DFT results

Sr<sub>5</sub>In<sub>4</sub>Sn [P4/mmm] by DFT-r2SCAN → resistivity times mean free path along worst axis 26.2 ×10⁻¹⁶ Ω m²
NiPtZn<sub>2</sub> [P4/mmm] by DFT-r2SCAN → states at the Fermi level per eV per atom of its element (Ni 3d) 0.46, states at the Fermi level per eV per atom of its element (Pt 5d) 0.19, states at the Fermi level per eV per atom of its element (Zn 3d) 0.009
TiTa<sub>5</sub>Nb<sub>4</sub> [C2/m] by DFT-r2SCAN → width of hyperbolic range 0.00 eV, mean interband ε2 from 800 to 2500 nm 26
AlRuO4 [P21/c] by DFT-r2SCAN → distance to the next valence band of its spin 0.00 eV